1. MgGe(SO$_4$)$_3$ (R3c): r2SCAN+U, scaled to measurement energy of Mn²⁺'s emission from r2SCAN+U 2.14 eV